Computed values

The (100) surface of ScN (Fm-3m) (15.7 Å slab, relaxed in the 1×1 cell, cut between atomic planes 2.25 Å apart, with Sc and N outermost on both sides, for the Sc atom 2.19 Å below the outermost atom) was studied in r²SCAN, where its outward relaxation relative to the bulk-terminated position equals 0.00 Å, its lateral displacement relative to the bulk-terminated position equals 0.00 Å, its Bader effective charge Q equals 1.86 e and its d_min(Sc-N) equals 2.19 Å.

Within rev-vdW-DF2//r²SCAN+rVV10, the etch step (*Ge)(*GeH)2GeCl + Cl2(g) → (*GeH)2GeCl2 + *GeCl (Cl2 breaking the Ge-Ge back bond) on Ge(110) with one H on each top Ge atom (cell area 1.36 nm²) (remark: not checked against measurements) is found to have an E(product) − E(separated reactants) of -2.06 eV.